Simulation summary

h-BN (P63/mmc), Be on B's site next to Be on B's site, at the measured lattice, charge 0, spin 1, about C1 symmetry, nucleus: Be with 3 N at 1.55 to 1.59 Å, part of the defect, 1.59 Å from the atom with the most spin; hybrid DFT (HSE06); net p spin on the atom (in its PAW sphere) 0.005 electrons